Formula; System; Theory; Remark; Result
amorphous InGaZnO4 with a low mass density of 4.75 g cm⁻³; O atom (bonded to 1 In, 1 Ga and 1 Zn at 1.87 to 2.09 Å), defect-free, quenched sample 2; HSE06 on r²SCAN geometries; "such values missed their lab check; a learned potential made the glass"; C_Q (e²qQ/h) of ¹⁷O 5.25 MHz
a-InGaO (In:Ga = 3:1); "O atom (bonded to 1 In and 2 Ga; to 2 In and 2 Ga without the defect; 2.77 Å from the defect) at an O vacancy holding two H (charge +2; as one H on metal and a hydroxyl; the missing O was bonded to 1 In and 2 Ga; nearest metals In at 1.8 Å, Ga at 1.8 Å, Ga at 2.7 Å, Ga at 2.9 Å and Ga at 3.5 Å)"; DFT (r2SCAN); "such values missed their lab check; a learned potential made the glass; the sign means little, as η is near 1"; "C_Q (e²qQ/h) of ¹⁷O 5.06 MHz; asymmetry parameter of the nuclear quadrupole interaction 0.97"